Computed values

rVV10 gives Ge2SSe [Pmc21] a mean atomic volume of 23.7 Å3/atom. GGA-PBE gives MnCoNi [I4mm] (remark: doubtful) a computed E_gap of 0.00 eV. PET-MAD-S 1.6 (machine-learned potential) predicts that cubic Mo6AlIr [Pm-3] (m/n superlattice, m = 1, n = 1) has a mean atomic volume of 15.2 Å3/atom. PET-MAD-S 1.6+D3(BJ) (machine-learned potential) predicts that trigonal NaBiSe2 [P3m1] has a ΔHf of -0.67 eV per atom.